Computed values

gas-phase reaction Co(acac)2 + H2 → CoH(acac) + Hacac, acac: acetylacetonato | PBE0-D3(BJ) (remark: not checked against measurements; the saddle lies below the separated products; oxidative addition wasn't searched) | activation enthalpy at 298 K (one step, from separated reactants): 114.5 kJ/mol | activation entropy at 298 K and 1 bar (one step, from separated reactants): -92 J/(mol K)
monoclinic HfO2 in P2_1/c, No. 14, tungsten at the hafnium position (WHf), net magnetization 2 μB (q = 0), 3 μB (q = -1) | r2SCAN (remark: such values missed their lab check) | relaxation energy (charge 0, from the geometry of charge -1): 1.31 eV | Huang Rhys factor (charge 0, from the geometry of charge -1): 36 | effective phonon energy (charge 0, along the 0/-1 configuration coordinate): 31 meV | effective phonon energy (charge -1, along the 0/-1 configuration coordinate): 24 meV